First-principles data

Q: What does r2SCAN give for MnS8V4 (P63/mmc, #194)?
A: The ⟨μ_spin(Mn)⟩ apportioned from the total spin moment is 4.54 Bohr magnetons.